Simulation summary

| compound | symmetry | functional | result |
|---|---|---|---|
| KAc2US6 | R3 | r²SCAN+rVV10 | K 3p electron count per atom (filled states) 6.0; VBM-referenced center of mass of the occupied K 3p partial DOS -12.82 eV; Ac 6d electron count per atom (filled states) 1.7; Ac 5f electron count per atom (filled states) 0.5; VBM-referenced center of mass of the occupied Ac 5f partial DOS -2.65 eV; U 6d electron count per atom (filled states) 2.6 |
| mullite-type Bi2Al4O9 | - | r²SCAN | O 2p electron count per atom (filled states) 5.1; VBM-referenced center of mass of the occupied O 2p partial DOS -2.64 eV |
| Zr2ON2 | P1 | r²SCAN | Zr 4d electron count per atom (filled states) 1.9; VBM-referenced center of mass of the occupied Zr 4d partial DOS -3.13 eV; O 2p electron count per atom (filled states) 4.9; VBM-referenced center of mass of the occupied O 2p partial DOS -3.91 eV; N 2p electron count per atom (filled states) 4.2; VBM-referenced center of mass of the occupied N 2p partial DOS -2.03 eV |
| Sc2Au3Ga5 | Cmc21 | r²SCAN | Ga 4p electron count per atom (filled states) 2.4; mean energy of the filled gallium 4p states measured from the Fermi level -3.67 eV |
| Na3MnIn3S8 | R-3m | r²SCAN | Mn 3d electron count per atom (filled states) 5.3; VBM-referenced center of mass of the occupied Mn 3d partial DOS -3.02 eV; In 5s electron count per atom (filled states) 0.9; VBM-referenced center of mass of the occupied In 5s partial DOS -5.78 eV; In 5p electron count per atom (filled states) 1.5; S 3p electron count per atom (filled states) 4.8 |
| Sc2CBi | P63/mmc | r²SCAN | Sc 3d electron count per atom (filled states) 1.8; C 2p electron count per atom (filled states) 3.5; mean energy of the filled carbon 2p states measured from the Fermi level -2.38 eV; Bi 6s electron count per atom (filled states) 1.8; mean energy of the filled bismuth 6s states measured from the Fermi level -11.44 eV; Bi 6p electron count per atom (filled states) 3.6 |
| IrPSe | P21/c | r²SCAN | Ir 5d electron count per atom (filled states) 7.9; VBM-referenced center of mass of the occupied Ir 5d partial DOS -3.25 eV; P 3p electron count per atom (filled states) 3.3; VBM-referenced center of mass of the occupied P 3p partial DOS -4.45 eV; Se 4p electron count per atom (filled states) 4.3; VBM-referenced center of mass of the occupied Se 4p partial DOS -4.33 eV |
| ZrTi2Ni3PdAs4 | Pm | r²SCAN | Zr 4d electron count per atom (filled states) 3.2; mean energy of the filled zirconium 4d states measured from the Fermi level -3.10 eV; Ti 3d electron count per atom (filled states) 2.9; mean energy of the filled titanium 3d states measured from the Fermi level -2.29 eV; Ni 3d electron count per atom (filled states) 8.9; mean energy of the filled nickel 3d states measured from the Fermi level -2.27 eV |
| C8H6Br4 | P-1 | r²SCAN+rVV10 | C 2p electron count per atom (filled states) 3.1; H 1s electron count per atom (filled states) 0.7; VBM-referenced center of mass of the occupied H 1s partial DOS -5.60 eV; Br 4p electron count per atom (filled states) 5.1; VBM-referenced center of mass of the occupied Br 4p partial DOS -1.79 eV |
| YRh2Pt | R-3m | r²SCAN | Y 4d electron count per atom (filled states) 2.0; mean energy of the filled yttrium 4d states measured from the Fermi level -2.67 eV; Rh 4d electron count per atom (filled states) 8.3; mean energy of the filled rhodium 4d states measured from the Fermi level -2.60 eV; Pt 5d electron count per atom (filled states) 8.9; mean energy of the filled platinum 5d states measured from the Fermi level -3.53 eV |
| La8CoIrAu2 | P2/m | r²SCAN | Ir 5d electron count per atom (filled states) 7.9; mean energy of the filled iridium 5d states measured from the Fermi level -2.96 eV; Au 5d electron count per atom (filled states) 9.5; mean energy of the filled gold 5d states measured from the Fermi level -5.13 eV |
| KAlH4P4O14 | P-1 | r²SCAN+rVV10 | K 3p electron count per atom (filled states) 6.0; VBM-referenced center of mass of the occupied K 3p partial DOS -10.50 eV; Al 3p electron count per atom (filled states) 0.8; VBM-referenced center of mass of the occupied Al 3p partial DOS -5.17 eV; H 1s electron count per atom (filled states) 0.4; VBM-referenced center of mass of the occupied H 1s partial DOS -7.49 eV |
| FrTaBr6 | C2/c | r²SCAN+rVV10 | Ta 5d electron count per atom (filled states) 3.4; Br 4p electron count per atom (filled states) 5.3; VBM-referenced center of mass of the occupied Br 4p partial DOS -1.53 eV |
| Mn2O3F | C2 | r²SCAN+U | Mn 3d electron count per atom (filled states) 4.8; mean energy of the filled manganese 3d states measured from the Fermi level -4.69 eV; O 2p electron count per atom (filled states) 5.0; mean energy of the filled oxygen 2p states measured from the Fermi level -3.95 eV; F 2p electron count per atom (filled states) 5.6; mean energy of the filled fluorine 2p states measured from the Fermi level -5.89 eV |
| Ti2NbMo3 | Imma | r²SCAN | Ti 3d electron count per atom (filled states) 2.8; mean energy of the filled titanium 3d states measured from the Fermi level -1.40 eV; Nb 4d electron count per atom (filled states) 4.3; mean energy of the filled niobium 4d states measured from the Fermi level -2.12 eV; Mo 4d electron count per atom (filled states) 5.4; mean energy of the filled molybdenum 4d states measured from the Fermi level -1.79 eV |
| ZrNiIn | P-62m | r²SCAN | Zr 4d electron count per atom (filled states) 3.1; mean energy of the filled zirconium 4d states measured from the Fermi level -2.21 eV; Ni 3d electron count per atom (filled states) 8.8; mean energy of the filled nickel 3d states measured from the Fermi level -2.12 eV; In 5s electron count per atom (filled states) 1.1; mean energy of the filled indium 5s states measured from the Fermi level -6.43 eV |
| Ca3Rh2 | R-3 | r²SCAN | Rh 4d electron count per atom (filled states) 9.0; mean energy of the filled rhodium 4d states measured from the Fermi level -1.50 eV |
| ZnH2C4O4 | C2/c | r²SCAN | Zn 3d electron count per atom (filled states) 9.9; VBM-referenced center of mass of the occupied Zn 3d partial DOS -3.79 eV; H 1s electron count per atom (filled states) 0.7; VBM-referenced center of mass of the occupied H 1s partial DOS -4.97 eV; C 2p electron count per atom (filled states) 2.4; VBM-referenced center of mass of the occupied C 2p partial DOS -4.51 eV |
| Cr2B3 | Cmcm | r²SCAN | Cr 3d electron count per atom (filled states) 5.1; mean energy of the filled chromium 3d states measured from the Fermi level -2.91 eV; B 2p electron count per atom (filled states) 2.6; mean energy of the filled boron 2p states measured from the Fermi level -5.84 eV |
| Ca(SH)Br | P63mc | r²SCAN+rVV10 | H 1s electron count per atom (filled states) 0.8; VBM-referenced center of mass of the occupied H 1s partial DOS -7.34 eV; S 3p electron count per atom (filled states) 5.0; VBM-referenced center of mass of the occupied S 3p partial DOS -1.33 eV; Br 4p electron count per atom (filled states) 5.7; VBM-referenced center of mass of the occupied Br 4p partial DOS -1.54 eV |
| Sr4N2S | Cmcm | r²SCAN | N 2p electron count per atom (filled states) 4.8; VBM-referenced center of mass of the occupied N 2p partial DOS -0.69 eV; S 3p electron count per atom (filled states) 5.4; VBM-referenced center of mass of the occupied S 3p partial DOS -3.13 eV |
| Ba4LuIr3O12 | R-3m | r²SCAN | Ba 5p electron count per atom (filled states) 5.9; mean energy of the filled barium 5p states measured from the Fermi level -12.28 eV; Lu 5d electron count per atom (filled states) 1.4; mean energy of the filled lutetium 5d states measured from the Fermi level -3.88 eV; Lu 4f electron count per atom (filled states) 14; mean energy of the filled lutetium 4f states measured from the Fermi level -2.86 eV |
| K2PaSbO6 | P4/mmm | r²SCAN | Sb 5s electron count per atom (filled states) 0.8; VBM-referenced center of mass of the occupied Sb 5s partial DOS -7.81 eV; Sb 5p electron count per atom (filled states) 1.1; VBM-referenced center of mass of the occupied Sb 5p partial DOS -4.33 eV; O 2p electron count per atom (filled states) 4.9; VBM-referenced center of mass of the occupied O 2p partial DOS -2.12 eV |
| double perovskite Sr2YBiO6 | - | r²SCAN | Y 4d electron count per atom (filled states) 1.3; VBM-referenced center of mass of the occupied Y 4d partial DOS -1.87 eV; Bi 6s electron count per atom (filled states) 1.0; VBM-referenced center of mass of the occupied Bi 6s partial DOS -7.98 eV; Bi 6p electron count per atom (filled states) 1.1; VBM-referenced center of mass of the occupied Bi 6p partial DOS -3.36 eV |
| Ba3Al2Sn2 | Immm | r²SCAN | Ba 5p electron count per atom (filled states) 6.0; mean energy of the filled barium 5p states measured from the Fermi level -14.13 eV; Al 3p electron count per atom (filled states) 2.6; mean energy of the filled aluminum 3p states measured from the Fermi level -2.32 eV; Sn 5s electron count per atom (filled states) 1.5; mean energy of the filled tin 5s states measured from the Fermi level -7.19 eV |
| KNaTeBr6 | P312 | r²SCAN+rVV10 | K 3p electron count per atom (filled states) 6.0; VBM-referenced center of mass of the occupied K 3p partial DOS -12.09 eV; Te 5s electron count per atom (filled states) 2.0; VBM-referenced center of mass of the occupied Te 5s partial DOS -10.64 eV; Te 5p electron count per atom (filled states) 2.8; Br 4p electron count per atom (filled states) 5.5 |
| YScS3 | Pnma | r²SCAN | Y 4d electron count per atom (filled states) 1.7; Sc 3d electron count per atom (filled states) 1.6; S 3p electron count per atom (filled states) 4.8; VBM-referenced center of mass of the occupied S 3p partial DOS -2.23 eV |
| PuCl6 | R-3 | r²SCAN+rVV10 | Pu 6d electron count per atom (filled states) 2.6; Pu 5f electron count per atom (filled states) 4.9; VBM-referenced center of mass of the occupied Pu 5f partial DOS -1.56 eV; Cl 3p electron count per atom (filled states) 5.1; VBM-referenced center of mass of the occupied Cl 3p partial DOS -1.74 eV |
| Na2MnN2 | Ibam | r²SCAN | Mn 3d electron count per atom (filled states) 5.3; VBM-referenced center of mass of the occupied Mn 3d partial DOS -3.16 eV; N 2p electron count per atom (filled states) 4.3; VBM-referenced center of mass of the occupied N 2p partial DOS -3.70 eV |
| K3CuPd2F9 | C2/m | r²SCAN+U | K 3p electron count per atom (filled states) 6.0; VBM-referenced center of mass of the occupied K 3p partial DOS -12.37 eV; Cu 3d electron count per atom (filled states) 9.1; VBM-referenced center of mass of the occupied Cu 3d partial DOS -3.83 eV; Pd 4d electron count per atom (filled states) 8.3; VBM-referenced center of mass of the occupied Pd 4d partial DOS -2.07 eV |
| La2Rh2Ga3 | C2/m | r²SCAN | Ga 4s electron count per atom (filled states) 1.1; mean energy of the filled gallium 4s states measured from the Fermi level -6.68 eV; Ga 4p electron count per atom (filled states) 2.0; mean energy of the filled gallium 4p states measured from the Fermi level -2.84 eV |
| Ba(IO3)F | P21/c | r²SCAN+rVV10 | Ba 5p electron count per atom (filled states) 5.9; VBM-referenced center of mass of the occupied Ba 5p partial DOS -9.43 eV; I 5p electron count per atom (filled states) 2.3; VBM-referenced center of mass of the occupied I 5p partial DOS -4.66 eV; O 2p electron count per atom (filled states) 5.0; VBM-referenced center of mass of the occupied O 2p partial DOS -1.81 eV |